Within DFT (r2SCAN), a Zn atom (neighbours O at 1.90, 1.95 and 2.03 Å; nearest metal Zn at 2.66 Å; 2.04 Å from the defect) at an O vacancy (charge +1; the missing O was bonded to 1 In and 3 Zn; nearest metals Zn at 2.0 Å, Zn at 2.2 Å, In at 2.4 Å, Zn at 2.8 Å and Zn at 3.4 Å) in amorphous InZnO_x (In/Zn = 1/3) (remark: not checked against measurements; a learned potential made the glass; it may ionize in a larger cell; the isotropic part lacks core polarization; this form is never the stable one in HSE06) is found to have an isotropic HFCC of ⁶⁷Zn of 99.0 MHz, a ⁶⁷Zn HFC tensor principal value of least magnitude of 90.0 MHz, a ⁶⁷Zn hyperfine principal value (intermediate in magnitude) of 100 MHz and a principal ⁶⁷Zn HFCC (largest in magnitude) of 107 MHz.

Within HSE06 on r2SCAN geometries, a Zn atom (neighbours O at 1.84, 1.90 and 1.97 Å; nearest metal Ga at 3.14 Å; 2.07 Å from the defect) at an O vacancy (charge +1; the missing O was bonded to 2 Ga and 1 Zn; nearest metals Ga at 1.8 Å, Zn at 2.1 Å, Ga at 2.7 Å, Zn at 3.1 Å and Zn at 3.6 Å) in amorphous InGaZnO4 of low density (5.24 g/cm³) (remark: not checked against measurements; a learned potential made the glass; the isotropic part lacks core polarization; this form is never the stable one in HSE06) is found to have an isotropic HFCC of ⁶⁷Zn of 11.4 MHz, a ⁶⁷Zn HFC tensor principal value of least magnitude of 7.0 MHz, a ⁶⁷Zn hyperfine principal value (intermediate in magnitude) of 8.2 MHz and a principal ⁶⁷Zn HFCC (largest in magnitude) of 19.0 MHz.

A Zn atom (neighbours O at 1.93, 1.96 and 2.00 Å; nearest metal Zn at 2.86 Å; 1.95 Å from the defect) at an O vacancy holding one H (charge 0; as H on metal; the missing O was bonded to 1 In and 3 Zn; nearest metals In at 1.9 Å, Zn at 1.9 Å, In at 2.4 Å, In at 2.6 Å and Zn at 3.2 Å) in amorphous InZnO_x (In/Zn = 1/2) was studied in LAK on r2SCAN geometries (remark: not checked against measurements; a learned potential made the glass; it may ionize in a larger cell; the isotropic part lacks core polarization; this form is never the stable one in HSE06), where its isotropic HFCC of ⁶⁷Zn equals 215 MHz, its ⁶⁷Zn HFC tensor principal value of least magnitude equals 206 MHz, its ⁶⁷Zn hyperfine principal value (intermediate in magnitude) equals 208 MHz and its principal ⁶⁷Zn HFCC (largest in magnitude) equals 232 MHz.

A Zn atom (neighbours O at 1.97, 1.97, 1.99 and 2.08 Å; nearest metal Zn at 3.09 Å; 4.59 Å from the defect) at an O vacancy (charge +1; the missing O was bonded to 2 Ga and 2 Zn; nearest metals Ga at 1.9 Å, Zn at 2.4 Å, Zn at 2.4 Å, Ga at 2.7 Å and Ga at 3.5 Å) in a-In–Ga–Zn–O with cation ratio In:Ga:Zn = 1:3:6 was studied in LAK on r2SCAN geometries (remark: not checked against measurements; a learned potential made the glass; the isotropic part lacks core polarization; this form is never the stable one in HSE06), where its isotropic HFCC of ⁶⁷Zn equals 6.4 MHz, its ⁶⁷Zn HFC tensor principal value of least magnitude equals 5.6 MHz, its ⁶⁷Zn hyperfine principal value (intermediate in magnitude) equals 6.1 MHz and its principal ⁶⁷Zn HFCC (largest in magnitude) equals 7.4 MHz.

Within HSE06 on r2SCAN geometries, a Zn atom (neighbours O at 1.91, 1.98 and 2.01 Å; nearest metal Zn at 2.84 Å; 1.88 Å from the defect) at an O vacancy (charge +1; the missing O was bonded to 1 Ga and 2 Zn; nearest metals Ga at 1.7 Å, Zn at 1.9 Å, Zn at 2.8 Å, Ga at 3.3 Å and Zn at 3.4 Å) in a-In–Ga–Zn–O with cation ratio In:Ga:Zn = 1:1:4 (remark: not checked against measurements; a learned potential made the glass; the isotropic part lacks core polarization; this form is never the stable one in HSE06) is found to have an isotropic HFCC of ⁶⁷Zn of 157 MHz, a ⁶⁷Zn HFC tensor principal value of least magnitude of 148 MHz, a ⁶⁷Zn hyperfine principal value (intermediate in magnitude) of 150 MHz and a principal ⁶⁷Zn HFCC (largest in magnitude) of 173 MHz.

A Zn atom (neighbours O at 1.89, 1.95 and 1.97 Å; nearest metal Ga at 2.85 Å; 1.75 Å from the defect) at an O vacancy (charge +1; the missing O was bonded to 2 Ga and 1 Zn; nearest metals Zn at 1.8 Å, Ga at 1.8 Å, Ga at 2.9 Å, Ga at 3.2 Å and Ga at 3.2 Å) in a-In–Ga–Zn–O with cation ratio In:Ga:Zn = 1:2:1 was studied in HSE06 on r2SCAN geometries (remark: not checked against measurements; a learned potential made the glass; the isotropic part lacks core polarization; this form is never the stable one in HSE06), where its isotropic HFCC of ⁶⁷Zn equals 91.0 MHz, its ⁶⁷Zn HFC tensor principal value of least magnitude equals 81.0 MHz, its ⁶⁷Zn hyperfine principal value (intermediate in magnitude) equals 84.0 MHz and its principal ⁶⁷Zn HFCC (largest in magnitude) equals 108 MHz.

A Zn atom (neighbours O at 2.03, 2.05, 2.06 and 2.09 Å; nearest metal In at 2.97 Å; 2.15 Å from the defect) at an O vacancy (charge +1; the missing O was bonded to 2 Ga and 1 Zn; nearest metals Ga at 1.6 Å, Zn at 2.2 Å, Ga at 2.7 Å, Zn at 2.9 Å and Ga at 3.4 Å) in a-In–Ga–Zn–O with cation ratio In:Ga:Zn = 2:1:2 was studied in LAK on r2SCAN geometries (remark: not checked against measurements; a learned potential made the glass; the isotropic part lacks core polarization; this form is never the stable one in HSE06), where its isotropic HFCC of ⁶⁷Zn equals 30.8 MHz, its ⁶⁷Zn HFC tensor principal value of least magnitude equals 25.1 MHz, its ⁶⁷Zn hyperfine principal value (intermediate in magnitude) equals 28.5 MHz and its principal ⁶⁷Zn HFCC (largest in magnitude) equals 38.7 MHz.

A Zn atom (neighbours O at 1.93, 1.95, 1.97 and 2.07 Å; nearest metal Zn at 2.77 Å; 2.82 Å from the defect) at an O vacancy (charge +1; the missing O was bonded to 1 Ga and 2 Zn; nearest metals Zn at 1.7 Å, Zn at 1.8 Å, Ga at 2.5 Å, Zn at 2.7 Å and Zn at 2.8 Å) in amorphous GaZnO_x (Ga/Zn = 1/5) was studied in HSE06 on r2SCAN geometries (remark: not checked against measurements; a learned potential made the glass; the isotropic part lacks core polarization; this form is never the stable one in HSE06), where its isotropic HFCC of ⁶⁷Zn equals -12.3 MHz, its ⁶⁷Zn HFC tensor principal value of least magnitude equals -10.2 MHz, its ⁶⁷Zn hyperfine principal value (intermediate in magnitude) equals -12.5 MHz and its principal ⁶⁷Zn HFCC (largest in magnitude) equals -14.4 MHz.

A Zn atom (neighbours O at 1.97, 2.00, 2.09, 2.10 and 2.12 Å; nearest metal Ga at 2.88 Å; 4.78 Å from the defect) at an O vacancy (charge +1; the missing O was bonded to 2 Ga and 1 Zn; nearest metals Ga at 1.9 Å, Zn at 2.2 Å, Ga at 2.9 Å, Ga at 3.0 Å and Ga at 3.6 Å) in amorphous GaZnO_x (Ga/Zn = 1/1) was studied in LAK on r2SCAN geometries (remark: not checked against measurements; a learned potential made the glass; the isotropic part lacks core polarization; this form is never the stable one in HSE06), where its isotropic HFCC of ⁶⁷Zn equals 9.3 MHz, its ⁶⁷Zn HFC tensor principal value of least magnitude equals 7.1 MHz, its ⁶⁷Zn hyperfine principal value (intermediate in magnitude) equals 8.7 MHz and its principal ⁶⁷Zn HFCC (largest in magnitude) equals 11.9 MHz.

A Zn atom (neighbours O at 1.89, 1.99, 2.02 and 2.04 Å; nearest metal In at 3.03 Å; 5.02 Å from the defect) at an O vacancy holding one H (charge 0; as H on metal; the missing O was bonded to 2 In and 2 Zn; nearest metals Zn at 1.9 Å, In at 2.0 Å, Zn at 2.0 Å, In at 2.5 Å and In at 3.5 Å) in a-In–Ga–Zn–O with cation ratio In:Ga:Zn = 2:1:3 was studied in LAK on r2SCAN geometries (remark: not checked against measurements; a learned potential made the glass; it may ionize in a larger cell; the isotropic part lacks core polarization; this form is never the stable one in HSE06), where its isotropic HFCC of ⁶⁷Zn equals 25.6 MHz, its ⁶⁷Zn HFC tensor principal value of least magnitude equals 24.6 MHz, its ⁶⁷Zn hyperfine principal value (intermediate in magnitude) equals 24.8 MHz and its principal ⁶⁷Zn HFCC (largest in magnitude) equals 27.5 MHz.

The metal with the most spin at interstitial H (charge 0; with a neutral H atom or a hole on O) in amorphous GaZnO_x (Ga/Zn = 1/2) was studied in LAK on r2SCAN geometries (remark: not checked against measurements; a learned potential made the glass; the isotropic part lacks core polarization; such forms are almost never the stable ones; some sites aren't minima in HSE06; some sites ionize in HSE06), where its isotropic ⁶⁷Zn hyperfine coupling (mean over 8 sites where that is Zn) equals -34.0 MHz, its isotropic ⁶⁷Zn hyperfine coupling (lowest of 8 sites where that is Zn) equals -54.0 MHz, its isotropic ⁶⁷Zn hyperfine coupling (highest of 8 sites where that is Zn) equals 27.0 MHz and its scatter (1σ) of the isotropic ⁶⁷Zn hyperfine coupling (over 8 sites where that is Zn) equals 26 MHz.

Within DFT (r2SCAN), a Zn atom (neighbours O at 1.90, 1.94 and 2.06 Å; H at 1.62 Å; nearest metal Ga at 2.99 Å; 1.62 Å from the defect) at interstitial H (charge 0; as H on metal; nearest metals Zn at 1.6 Å, In at 2.2 Å, Ga at 2.5 Å, Ga at 3.1 Å and Ga at 3.2 Å) in a-In–Ga–Zn–O with cation ratio In:Ga:Zn = 1:3:2 (remark: a learned potential made the glass; the structure isn't a minimum in HSE06; the isotropic part lacks core polarization; this form is never the stable one in HSE06) is found to have an isotropic HFCC of ⁶⁷Zn of 19.5 MHz, a ⁶⁷Zn HFC tensor principal value of least magnitude of 13.5 MHz, a ⁶⁷Zn hyperfine principal value (intermediate in magnitude) of 14.4 MHz and a principal ⁶⁷Zn HFCC (largest in magnitude) of 30.6 MHz.

A Zn atom (neighbours O at 1.92, 1.93 and 1.97 Å; nearest metal Zn at 2.61 Å; 1.98 Å from the defect) at an O vacancy (charge +1; the missing O was bonded to 1 In, 1 Ga and 2 Zn; nearest metals Zn at 1.7 Å, Zn at 2.0 Å, In at 2.3 Å, Ga at 2.9 Å and Ga at 3.7 Å) in a-In–Ga–Zn–O with cation ratio In:Ga:Zn = 1:1:2 was studied in DFT (r2SCAN) (remark: not checked against measurements; a learned potential made the glass; the isotropic part lacks core polarization; this form is never the stable one in HSE06), where its isotropic HFCC of ⁶⁷Zn equals 130 MHz, its ⁶⁷Zn HFC tensor principal value of least magnitude equals 120 MHz, its ⁶⁷Zn hyperfine principal value (intermediate in magnitude) equals 123 MHz and its principal ⁶⁷Zn HFCC (largest in magnitude) equals 148 MHz.

Within DFT (r2SCAN), a Zn atom (neighbours O at 1.98, 2.03, 2.08, 2.15 and 2.49 Å; nearest metal Zn at 2.91 Å; 3.92 Å from the defect) at an O vacancy (charge +1; the missing O was bonded to 1 In, 1 Ga and 2 Zn; nearest metals Ga at 1.6 Å, In at 2.1 Å, Zn at 2.2 Å, Zn at 2.9 Å and Zn at 2.9 Å) in a-In–Ga–Zn–O with cation ratio In:Ga:Zn = 5:1:6 (remark: not checked against measurements; a learned potential made the glass; it may ionize in a larger cell; the isotropic part lacks core polarization; this form is never the stable one in HSE06) is found to have an isotropic HFCC of ⁶⁷Zn of 16.0 MHz, a ⁶⁷Zn HFC tensor principal value of least magnitude of 14.7 MHz, a ⁶⁷Zn hyperfine principal value (intermediate in magnitude) of 15.4 MHz and a principal ⁶⁷Zn HFCC (largest in magnitude) of 17.8 MHz.